Hf diffusion along the coincidence interface of Rh(111) with Ti-terminated TiN(111), matched at 16:13 surface cells, rotated by 13.9°, TiN strained by -0.4% and -0.4% by DFT (r2SCAN) (remark: this method missed its lab check; an idealized interface) -> ΔE_sub of Hf relative to the most stable Hf state there 0.00 eV